According to RPBE at r²SCAN's lattice, the complex formed by an interstitial hydrogen atom and a vacant oxygen site (H_i–Va_O) in hafnon (HfSiO4) (charge -1, C1 symmetry, local vibrational mode: the highest of 2) has a vibrational frequency in the harmonic approximation of 1502 1/cm. According to r²SCAN+rVV10, the band of the bend of OH bonded to three Al (the lower in wavenumber of 2 such; 7 modes per cell) on chlorinated α-Al2O3(0001), with 5.1 terminal Cl and 5.1 bridging OH per nm² (simulation cell of 1.4 nm²) (remark: such values missed their lab check in r2SCAN+rVV10; less sure, as it couples to atoms that were held) has an intensity-weighted average harmonic wavenumber of 705 1/cm and a harmonic wavenumber after deuteration (H → D) of 623 1/cm. At the HSE06 at r²SCAN's lattice level, the complex formed by an interstitial hydrogen atom and gallium on the indium site (H_i–Ga_In) in bixbyite In2O3 (charge +1, C1 symmetry, local vibrational mode: the highest of 4, mainly a stretch of O-H) (remark: rough, as the stretch pulls hard on its neighbours) shows a vibrational frequency in the harmonic approximation of 3460 1/cm. At the r²SCAN+rVV10 level, the band of the rock of SiH3 bonded to Ge (2 modes per cell) at the reacting site after the step Si2H6(g) → SiH3* + SiH3* (at neighbouring atoms of two dimers in one row (bare Si and bare Ge)) on Si(001)-2×1 with adsorbed H on all spectator sites (simulation cell of 2.4 nm²) (remark: the product may have lower forms) shows an intensity-weighted average harmonic wavenumber of 509 1/cm and a harmonic wavenumber after deuteration (H → D) of 381 1/cm.